Simulation summary

PBEsol predicts that tetragonal Y2ScRh3 [P4/mmm] has a B0 of 131 GPa.